Calculated properties

Ga_C in diamond (C) (charge 0, spin 1/2, about C3v symmetry) was studied in PBEsol on HSE06 geometries, where its net spin on all the C atoms equals 0.93 electrons and its net spin on all the Ga atoms equals 0.07 electrons.

C_Si-Zr_Si in low quartz (SiO₂) (charge -1, spin 1/2, about C1 symmetry) was studied in HSE06 hybrid DFT (remark: a lower, rearranged state exists), where its net spin on all the C atoms equals 0.65 electrons, its net spin on all the O atoms equals 0.31 electrons, its net spin on all the Si atoms equals 0.01 electrons and its net spin on all the Zr atoms equals 0.03 electrons.

Within r²SCAN on HSE06 geometries, Taᵢ in 4H-SiC (4H polytype, charge +2, spin 1/2, about Cs symmetry) is found to have a net spin on all the C atoms of 0.41 electrons, a net spin on all the Si atoms of 0.22 electrons and a net spin on all the Ta atoms of 0.37 electrons.

C on N's site next to P on Si's site in Si2N2O (Cmc21) (charge +1, spin 1/2, about C1 symmetry) was studied in r²SCAN on HSE06 geometries, where its net spin on all the C atoms equals 0.77 electrons, its net spin on all the N atoms equals 0.12 electrons, its net spin on all the O atoms equals 0.08 electrons, its net spin on all the P atoms equals 0.01 electrons and its net spin on all the Si atoms equals 0.02 electrons.

Within PBEsol on HSE06 geometries, C_O-Mg_Zr in monoclinic ZrO₂ (P2₁/c) (charge 0, spin 1, on the O site with 3 Zr at a mean 2.09 Å, about C1 symmetry) is found to have a net spin on all the C atoms of 1.09 electrons, a net spin on all the Mg atoms of 0.02 electrons, a net spin on all the O atoms of 0.57 electrons and a net spin on all the Zr atoms of 0.32 electrons.